First-principles data

HSE06+D3(BJ) run on cinnabar-type HgSe (space group P3_221) finished: calculated band gap = 1.45 eV; vs lab value: HgSe (F-43m): band gap = 0.0 eV (zero-gap material)
PBE0-1/3 run on Mg2AuInS4 (space group I-42m) finished: calculated band gap = 3.43 eV